{"compound": "first intermediate in the aqueous cleavage of the Si-H bond of Si(SiH3)(OH)2-H (a cluster model of silicon) by NH2O⁻", "system": "3 further explicit waters, etchant at 1 mol/L, associative path; at this point: adduct", "method": "ωB97M-V/SMD//B3LYP-D4", "Si-H Wiberg bond order (bond to the leaving group)": 0.83, "IAO-derived charge of the silicon center [e]": 1.24, "leaving H atom charge (IAO) [e]": -0.25}
{"compound": "Cu in place of Mo at the MoSi2(110) (tetragonal) / TaN(0001) (WC-type, Ta-terminated) coincidence interface", "system": "area per solute 0.71 nm², supercell with 4:9 surface cells, rotation angle 0.1°, in-plane strains in TaN of 2.8% and 2.5%", "method": "DFT-r2SCAN", "remark": "this method missed its lab check; an idealized interface, with no sites tried inside the TaN; the host has moments that may be an artifact; the conductor would break within itself first", "Rice-Wang change in cleavage work per impurity atom (negative when embrittling), impurity left on the TaN side of the cleaved interface [eV]": 0.44, "ΔW_sep/A, solute on the TaN fracture surface [J/m2]": 0.10}
{"compound": "clean anatase TiO2(101)", "system": "F atom (bonded to C, and to Ti of the surface) of intact adsorbed hexafluoroacetylacetone (enol), surface coverage 0.86 nm⁻²", "method": "r²SCAN ΔSCF on r²SCAN+rVV10 geometries", "remark": "its lab check passed, but had no case like this; at best metastable, as a reacted form is lower", "F 1s core-level binding energy (CLBE, from the surface's pre-adsorption vacuum level, aligned to one measured peak) [eV]": 692.88}
{"compound": "reaction Mo((CH3)3CN)2(N(CH3)2)2* → Mo((CH3)3CN)2(CH3NCH2)(N(CH3)2)* + H* on Si-terminated tetragonal MoSi2(112) precovered with 2.4 N(CH3)2 per nm²", "system": "periodic surface cell of 1.65 square nanometres", "method": "harmonic transition-state theory on r²SCAN+rVV10//rev-vdW-DF2", "remark": "the same calculation in rev-vdW-DF2 missed its lab check on clean surfaces' barriers; may be too fast, as any rise to the separated fragments isn't counted", "decadic logarithm of the forward rate coefficient in s⁻¹ at 200 °C": -7.5, "decadic logarithm of the forward rate coefficient in s⁻¹ at 300 °C": -4.2, "decadic logarithm of the forward rate coefficient in s⁻¹ at 400 °C": -1.8, "log10 of the reactive sticking probability at 300 °C, assuming no blocking by the layer": -5.5}
{"compound": "ZnInGaO4", "space_group": "R3m", "system": "Er on In's site, ordered model, neutral, 1e20 defects/cm³", "method": "HSE06 (partly with r²SCAN force constants) + T-matrix and Boltzmann transport", "remark": "the same calculation in r2SCAN missed its lab check; the real, disordered material conducts heat much less well", "c-axis lattice thermal conductivity κ_L at 300 K [W m-1 K-1]": 16.0}
{"compound": "the reactant complex of the gas-phase protolysis AlCl3 + CH3SH → Al(CH3S)Cl2 + HCl", "system": "singlet", "method": "PW6B95-D3(BJ)//ωB97X-D3(BJ)", "remark": "not checked against measurements", "enthalpy relative to the separated reactants at 298 K [kJ mol⁻¹]": -100.4}
{"compound": "Al(N(CH3)2)Cl2 adsorbed on Al/Ru-terminated RuAl(110)", "method": "rev-vdW-DF2", "remark": "this method missed its lab check on binding energies", "harmonic free energy of adsorption at 10 Pa and 200 °C [eV]": -1.31, "harmonic free energy of adsorption at 10 Pa and 300 °C [eV]": -1.02, "harmonic free energy of adsorption at 10 Pa and 400 °C [eV]": -0.73}
{"compound": "one Cd atom on free-standing monolayer 1T-PtS2 with one S vacancy in the upper face", "method": "rev-vdW-DF2 on r²SCAN+rVV10 geometries", "remark": "not checked against measurements; assumes that the spin changes freely", "through-layer migration barrier for an atom landing on the upper face, relative to its landing site [eV]": 1.93, "bottom-to-top penetration barrier (E_b) from the as-landed adsorbed state [eV]": 1.54}
{"compound": "Σ7 (321) symmetric tilt boundary about [-111] in CsCl-type NiAl with phosphorus in place of nickel", "system": "with 1.09 solute atoms per square nanometre", "method": "RPBE", "remark": "not checked against measurements", "segregation energy at the most favourable site relative to the corresponding bulk NiAl site, negative if bound [eV]": -1.39}
{"compound": "alpha-quartz silicon dioxide", "space_group": "P3221", "system": "N atom occupying an O lattice site paired with a Hf atom occupying a Si lattice site (N_O–Hf_Si), charge +2, spin 1/2, about C1 symmetry, nucleus: N with 1 O at 1.32 Å, 1 Si at 1.80 Å and 1 Hf at 2.15 Å, part of the defect and with the most spin", "method": "r²SCAN on HSE06 geometries", "remark": "in a test radical the isotropic part was over 25% off the all-electron value", "¹⁴N isotropic hyperfine coupling constant [MHz]": 46.0, "¹⁴N dipolar HFCC A_dip (A∥ = A_iso + 2A_dip) [MHz]": 32.0}
{"compound": "bare (111)-oriented nickel surface", "system": "ordered monolayer of the amine C8H19N (R-NH2 → RNH2*, R = octyl), 5.5 × 10¹⁴ molecules/cm², 2 per cell", "method": "optB88-vdW on rev-vdW-DF2 geometries", "remark": "not checked against measurements; uncertain by about 0.2 μB; not every molecule is bonded to the surface", "Δμ_spin of the ferromagnetic slab (coated − uncoated) [μB per molecule]": -0.2}
{"compound": "polar orthorhombic hafnia", "space_group": "Pca21", "system": "O vacancy paired with a Mg atom occupying a Hf lattice site (V_O–Mg_Hf), charge +1, spin 1/2, on the O site with 3 Hf at a mean 2.10 Å, about C1 symmetry, nucleus: Hf with 7 O at 2.09 to 2.21 Å, 2.14 Å from the atom with the most spin", "method": "DFT-HSE06", "remark": "this charge is never the stable one; the electron may be partly the host's own; the isotropic part lacks core polarization", "¹⁷⁷Hf principal hyperfine coupling constant (smallest in magnitude) [MHz]": -19.9, "¹⁷⁷Hf A-tensor eigenvalue of intermediate magnitude [MHz]": -20.2, "¹⁷⁷Hf HFC principal value A_ii (greatest in magnitude) [MHz]": -22.5}
{"compound": "rhombohedral perovskite LAO", "system": "Zn atom occupying an Al lattice site (Zn_Al), most favourable atomic arrangement for each defect charge", "method": "DFT-r2SCAN", "remark": "rough, as the host's stress is far from linear; the supercell may bias an open shell's anisotropy; not checked against measurements", "lowest principal value of the elastic dipole tensor for q = +1, E_F = E_VBM (positive = expansive) [eV]": 4.7, "median eigenvalue of P_ij for q = +1 and E_F = E_v (positive = lattice expansion) [eV]": 7.9, "largest elastic dipole eigenvalue at charge +1, Fermi energy at the valence-band maximum (positive if the lattice expands) [eV]": 9.9}
{"compound": "VSi2", "space_group": "P6222", "system": "interstitial N, most stable site, N next to 2 Si and 3 V", "method": "DFT-r2SCAN", "smallest ħω of the three localized N modes in a rigid host lattice [meV]": 48, "second-lowest of the three local vibrational mode energies of N (host atoms fixed) [meV]": 90, "highest of the three localised-mode energies of nitrogen (frozen host) [meV]": 102}
{"compound": "hydroxylated m-ZrO2(-111) at a bridging OH coverage of 4.5 nm⁻²", "system": "surface O atom (bonded to Zr, and to Zr of the adsorbate; accepting an H bond from O; 0.5 Å above the adsorbate-free surface's top heavy atom) beside the adsorbed product of the step O-H* + O-Zr(C5H5)(NMe2)2* → (O)2Zr(C5H5)(NMe2)* + HNMe2 (earlier: ZrCp(NMe2)3 binds at O-H and loses NMe2 as HNMe2), surface coverage 0.75 nm⁻²", "method": "HSE06 ΔSCF on r²SCAN+rVV10 geometries", "remark": "its lab check passed, but had no case like this; the product may have lower forms", "O 1s core-level binding energy (CLBE, from the surface's pre-adsorption vacuum level, aligned to one measured peak) [eV]": 533.64, "ΔE_B(O 1s) relative to the substrate line [eV]": -0.99}
{"compound": "zinc orthostannate (Zn2SnO4)", "space_group": "P4122", "system": "Sr atom occupying a Zn lattice site (Sr_Zn), 4c Wyckoff site, 4 O neighbors at an average of 1.99 Å, chemical potentials referenced to the elemental phases (Δμ_i = 0)", "method": "rev-vdW-DF2 with HSE06 band edges", "remark": "not converged with the cell's size; not checked against measurements", "defect formation enthalpy with the Fermi energy at midgap [eV]": -2.11, "energetically most favorable charge state, Fermi level halfway between VBM and CBM [e]": 0.00}
{"compound": "non-crystalline In-Zn oxide of metal composition In:Zn = 1:5", "system": "Zn atom (bonded to 4 O at 1.93 to 2.04 Å) (the higher in coupling of 2 such), non-defective cell, melt-quench realization 6", "method": "DFT-r2SCAN", "remark": "such values missed their lab check; a learned potential made the glass", "⁶⁷Zn quadrupole coupling constant (C_Q) [MHz]": 21.2, "quadrupolar asymmetry parameter η_Q": 0.62}
{"compound": "first transition state for Si-O bond cleavage by F⁻ in the SiO2 cluster model Si(OSiH3)(OH)2-OSiH3 in water", "system": "2 further explicit waters, etchant at 1 mol/L, associative path; at this point: Si-F forms", "method": "ωB97M-V/SMD//B3LYP-D4", "Si-O Wiberg bond order (bond to the leaving group)": 0.68, "IAO-derived charge of the silicon center [e]": 1.90, "leaving O atom charge (IAO) [e]": -1.02, "Si-F WBO (bond being formed)": 0.24}
{"compound": "4H-SiC", "space_group": "P63mc", "system": "Ga on Si's site next to interstitial C, in its lowest form at each charge", "method": "DFT-HSE06", "remark": "not checked against measurements", "ΔE_f (q = 0) at a hydrostatic volume change ΔV/V_0 = -1.5% [meV]": 327, "ΔE_f (q = 0) at a hydrostatic volume change ΔV/V_0 = +1.5% [meV]": -319, "ΔE_form (-2% biaxial strain, (001) plane, q = 0) [meV]": 908, "ΔE_form (+2% biaxial strain, (001) plane, q = 0) [meV]": -893, "strain-induced shift in formation energy for the lowest-energy defect orientation, uniaxial stress along [100], -1% strain, q = 0 [meV]": 112, "strain-induced shift in formation energy for the lowest-energy defect orientation, uniaxial stress along [100], +1% strain, q = 0 [meV]": -301}
{"compound": "bare NiSi(010), in the setting Pnma, whose b is the shortest axis", "system": "F atom (in F2S; bonded to S; F-S 1.62 Å) of reacted SF4 (split into F2S (on Ni) and 2 × F (on Si)), coverage 0.89 per nm²", "method": "r²SCAN ΔSCF on r²SCAN+rVV10 geometries", "remark": "not checked against measurements; the thin slab distorts; the surface is metastable, as it has a lower form; other products may be lower", "ΔE_B(F 1s) + Φ(adsorbate-free surface), relative to the average over 4 F bonded to S in gaseous SF4 [eV]": -3.96, "initial-state part of the F 1s shift (relative to F bonded to S in gaseous SF4, a mean over 4 such atoms, after adding the adsorbate-free surface's work function) [eV]": -0.51, "final-state (screening) part of the F 1s shift (relative to F bonded to S in gaseous SF4, a mean over 4 such atoms, after adding the adsorbate-free surface's work function) [eV]": -3.45}
{"compound": "In-Ga-Zn oxide (amorphous, 2:3:1 metal atomic ratio)", "system": "O atom (bonded to 3 Ga; 3.06 Å from the defect) at an O vacancy (charge 0; the missing O was bonded to 2 In and 2 Ga; nearest metals Ga at 1.6 Å, In at 2.0 Å, In at 2.2 Å, Ga at 2.2 Å and Zn at 3.5 Å)", "method": "HSE06 on r²SCAN geometries", "remark": "such values missed their lab check; a learned potential made the glass", "¹⁷O QCC (C_Q) [MHz]": 6.43}
{"compound": "BaF2", "space_group": "Fm-3m", "system": "fluorite-type structure, in shear on (001) along [110], other stresses relaxed", "method": "DFT-r2SCAN", "bond length d of the most stretched F–F pair at a shear strain of 0% [Å]": 3.097, "bond length d of the most stretched F–F pair at a shear strain of 1.4% [Å]": 3.098, "bond length d of the most stretched F–F pair at a shear strain of 3.5% [Å]": 3.103, "bond length d of the most stretched F–F pair at a shear strain of 7% [Å]": 3.124, "bond length d of the most stretched F–F pair at a shear strain of 10.5% [Å]": 3.159, "bond length d of the most stretched F–F pair at a shear strain of 14% [Å]": 3.206}
{"compound": "cuprite (copper(I) oxide)", "system": "Na atom occupying a Cu lattice site paired with a Cl atom occupying an O lattice site (Na_Cu–Cl_O), charge state +1", "method": "DFT-r2SCAN", "remark": "such values missed their lab check, which had only other elements", "initial-state Cu 2p core-level binding-energy shift relative to the perfect crystal (single atom 3.5 Å from the defect center, lower value of the 2 inequivalent sites at that distance) [eV]": -0.17, "initial-state Cu 2p core-level binding energy shift relative to the pristine crystal, averaged over 2 atoms at 3.5 Å from the defect center (higher value of 2 inequivalent site types at that distance) [eV]": 0.30, "defect-induced change in the 2p binding energy of one copper atom 3.6 Å from the center of the defect (initial-state model, relative to the perfect crystal) [eV]": 0.60, "defect-induced change in the 2p binding energy of one copper atom 4.6 Å from the center of the defect (initial-state model, relative to the perfect crystal) [eV]": 0.61, "defect-induced change in the 2p binding energy of one copper atom 4.7 Å from the center of the defect (initial-state model, relative to the perfect crystal) [eV]": 0.60, "initial-state Cu 2p core-level binding-energy shift relative to the perfect crystal (single atom 4.8 Å from the defect center, lower value of the 2 inequivalent sites at that distance) [eV]": 0.59}
{"compound": "W-on-Hf substitution near the interface between an amorphous HfO2 overlayer and a WSe2 monolayer", "system": "at a depth of 5.9 Å in amorphous HfO2 from interface 1, 7-fold coordinated by O", "method": "HSE06+D3(BJ)", "remark": "one site in one model", "integrated spin density in charge state 0 [μB]": 2, "nearest-neighbour distance of the W atom (W–O), q = 0 [Å]": 2.057, "IAO charge on the tungsten atom (q = 0) [e]": 1.63, "maximum on-site spin moment from Hirshfeld partitioning, on W, charge state 0 [μB]": 1.57}